Formula  Space group  System  Method  Remark  Result
KPtF6  #166  -  HSE  doubtful: the cells may be in different spin or electronic states, so their differences needn't come from the stated change  DOS near EF (about ±0.2 eV) 0.748 states/eV per atom
Pd3CuZn  Cmcm  (110) surface, 7.9 Å film  HSE12s  doubtful  DOS near EF (about ±0.2 eV) 0.175 states/eV per atom
V4N3  I4/mmm  (100) surface, 4.0 Å film  GGA-PBEsol  -  DOS near EF (about ±0.2 eV) 0.680 states/eV per atom
Ag3Zn3Al2  C2/m  (010) surface, 11.4 Å film  HSE  -  DOS near EF (about ±0.2 eV) 0.283 states/eV per atom
(001) NiAu2Zn2 surface  #12  slab thickness = 5.3 Å  DFT-LDA  -  DOS near EF (about ±0.2 eV) 0.381 states/eV per atom
Cr3Mn4  #139  -  DFT-LDA  -  DOS near EF (about ±0.2 eV) 1.364 states/eV per atom
FeGaGe  Fddd  (010) surface, 8.5 Å film  HSE  -  DOS near EF (about ±0.2 eV) 0.317 states/eV per atom; DOS spin polarization near EF -11.61 %; maximum local spin moment 2.840 μB
ZrTa4C5  I4/mmm  -  optB88-vdW  -  DOS near EF (about ±0.2 eV) 0.306 states/eV per atom
(001) Pt2Ni surface  #139  slab thickness = 16.5 Å  HSE  -  DOS near EF (about ±0.2 eV) 0.365 states/eV per atom; DOS spin polarization near EF -21.77 %; maximum local spin moment 1.359 μB
(110) PbNbF6 surface  #225  slab thickness = 9.4 Å  optPBE-vdW  doubtful: a missing or small moment may come from starting with too little spin, or none  DOS near EF (about ±0.2 eV) 1.336 states/eV per atom
TaW2Mo8  C2/m  (001) surface, 17.8 Å film  DFT-LDA  -  DOS near EF (about ±0.2 eV) 0.653 states/eV per atom
(100) MnCo5Ga2 surface  #139  slab thickness = 4.0 Å  HSE  -  DOS near EF (about ±0.2 eV) 0.268 states/eV per atom; DOS spin polarization near EF 22.92 %; maximum local spin moment 4.088 μB